Formula, Space group, Case, Theory, Remark, Surface energy [J/m2]
Ba₄InO(001), #88, 18.0 Å film, HSE06, doubtful: it includes the strain energy of another functional's geometry, 0.33